First-principles data

Crystal & Space group & Case & Functional & Remark & Result \\
\hline
(110) face of molybdenum with a half monolayer of atomic oxygen adsorbed in threefold hollow positions (2×1 periodicity) & - & reaction aniline → NHPh* + H* (by N-H scission, with the H going to the surface's O), 1.12 nm² supercell & rev-vdW-DF2//r2SCAN+rVV10 & r2SCAN+rVV10 missed its lab check on barriers & activation energy E_a referenced to the adsorbed state 0.83 eV; transition-state energy relative to the separated reactants -0.38 eV \\
InP & F-43m & stretched equally in all directions within (110), thickness unconstrained & RPBE & not checked against measurements & biaxial σ_ideal (true stress, first peak) 9.00 GPa; biaxial engineering strain at peak stress 16 % \\
amorphous SiO2 surface with 4.1 OH nm⁻² & - & etch step (*O)SiF3 + HF(g) → *OH + SiF4(g) (HF breaking the last Si-O back bond; once the site has reacted with 1 HF), reactant-state bonds at one Si centre: r(Si–F) = 1.56/1.57/1.57 Å, r(Si–O) = 1.59 Å, cell area = 1.45 nm² & r2SCAN+rVV10 & this method missed its lab check on barriers; one patch of a glass that a learned potential made; one site of one small amorphous model; the saddle covers only part of the step; the surface is metastable, as it has a lower form & activation energy E_a, referenced to the adsorbed state 1.42 eV; transition-state energy relative to the separated reactants 0.64 eV; reverse barrier from the adsorbed products 1.08 eV \\
hydroxylated (0001) surface of α-Al2O3 at a bridging OH coverage of 15.3 nm⁻² & - & band of the skeletal bend at Al bonded to six O (mixed with the Hf-O stretch of O bonded to two Al and Hf; Al-O stretch of O bonded to two Al and Hf; one mode per cell) at the reacting site before the step O-H* + O-HfCl3* → (O)2HfCl2* + HCl (earlier: HfCl4 binds at O-H and loses Cl as HCl), cell area 1.4 nm² & PBEsol & such values missed their lab check in r2SCAN+rVV10 & wave number (harmonic) 736 1/cm \\
the reaction MoF2* + H* → MoF* + HF* on Si-terminated hexagonal MoSi2(10-11) & - & - & harmonic transition-state theory on rev-vdW-DF2 & this method missed its lab check on barriers; the saddle is only one stage's, and another may be higher; DFT didn't follow the whole path & common logarithm of the rate constant of the forward reaction in s⁻¹ per site, at 200 °C and unit coverages -0.5; common logarithm of the rate constant of the forward reaction in s⁻¹ per site, at 300 °C and unit coverages 2.1; common logarithm of the rate constant of the forward reaction in s⁻¹ per site, at 400 °C and unit coverages 3.9; 300 °C reverse rate constant per site at unit coverages, log10(k/s⁻¹) 8.9 \\
the reaction CH2CH(CH)O* → CHCH(CH)O* + H* on Ir(211) & - & - & r2SCAN+rVV10//rev-vdW-DF2 & the same calculation in rev-vdW-DF2 missed its lab check & transition-state energy relative to the adsorbed reactant 0.48 eV \\
*Rh(CH2CHCH2)3 + *H → *Rh(CH2CHCH2)2 + *CH3CHCH2 on the mixed Al/Rh-terminated RhAl(110) surface & - & - & optB88-vdW//rev-vdW-DF2 & the same calculation in rev-vdW-DF2 missed its lab check; the saddle is only one stage's, and another may be higher; DFT didn't follow the whole path & energy barrier measured from the isolated adsorbed reactants 0.74 eV \\
beta-Si3N4 & - & Rh interstitial defect, ground-state structure at each charge state q & HSE06 & the supercell may bias an open shell's anisotropy; not checked against measurements & strain derivative of the formation energy in charge state 0 under tensile biaxial strain in the (001) plane -49 meV/%; strain derivative of the defect formation energy for uniaxial stress along [100] (tensile strain positive), charge state 0, minimum over defect orientations -47 meV/%; dE_f/dε for uniaxial stress ∥ [100] (ε > 0 in tension, q = 0, max. over orientations) 21 meV/% \\
the gas-phase abstraction MoCl4 + H → MoCl3 + HCl & - & - & CCSD(T)//ωB97X-D3(BJ) & the same calculation in ωB97M-V missed its lab check on activation energies; its basis overbinds saddles with such heavy atoms, so the barrier is probably too low & enthalpic barrier on the quartet potential energy surface at 298 K with respect to infinitely separated reactants -8.5 kJ mol⁻¹ \\
Pd5Cu5B2 & F-43m & r2SCAN structure & r2SCAN with spin–orbit coupling + Boltzmann transport with a constant mean free path & the same calculation in r2SCAN missed its lab check; may not be converged & 295 K ordinary Hall coeff. (low field, − for electrons, + for holes) -2.15 ×10⁻¹⁰ m³/C \\
wurtzite AlN & P6_3mc & Al-site Li next to a H interstitial defect, charge 0, Cs but nearly C3v symmetry, local vibrational mode: the only one, mainly a stretch of N-H & HSE06 at r2SCAN's lattice & - & wave number within the harmonic approximation 3563 1/cm \\
aqueous-phase reaction between CH3C(O)OOH and GeH(OH)(SiH3)2 forming CH3COOH and Ge(OH)2(SiH3)2 & - & solutes in molecular (undissociated) form, 1 M in pure water, implicit solvation only & r2SCAN-D4/SMD//B3LYP-D4 & checked against only a few measurements & Δ_rG(25 °C) -363.1 kJ mol⁻¹ \\
SiCl4 on clean Si(111)-(2×2) with adatoms and rest atoms & - & coverage 0.65 per nm², reacted: split into SiCl3 (on Si) and Cl (on Si), 1 Si-Cl bond opened & r2SCAN+rVV10 & this method missed its lab check; other products may be lower & adsorption energy of the reacted state relative to the gas-phase molecule (negative if exothermic) -2.34 eV \\
gaseous MgCpCl & - & - & PBE0-D3(BJ) & - & total dipole moment 3.02 D; energy of the highest occupied molecular orbital -7.32 eV; theoretical HOMO/LUMO gap, ΔE_H-L 6.51 eV; zero-point correction 223.8 kJ mol⁻¹; absolute entropy at 298 K (standard state) 334 J/(mol K); harmonic IR peak position of the most intense band 810 1/cm \\
InGaZnO4 & P2/m & Ga on the Zn site next to O-site N, Ga and Zn ordered in rows, charge +1, spin 1/2, on the O site with 2 Ga and 2 Zn at a mean 2.03 Å, about Cs symmetry, nucleus: O with 2 Ga at 1.89 to 2.17 Å and 2 Zn at 1.96 to 1.99 Å, 2.79 Å from the atom with the most spin, mean of 2 alike & r2SCAN on HSE06 geometries & - & integrated spin magnetization in the atom's Voronoi volume 0.033 electrons \\
C segregated to the coincidence interface between Rh(111) and Ti(0001) & - & 16:13 surface-cell matching with a 13.9° twist, titanium strained in plane by 1.6% and 1.6%, one interstitial solute per 1.00 nm² at its most stable site & r2SCAN & not checked against measurements; an idealized interface, with no sites tried inside the Ti; a lower structure may exist & E_seg vs. interstitial solute in bulk Rh (E_seg < 0: segregation favored) -0.62 eV \\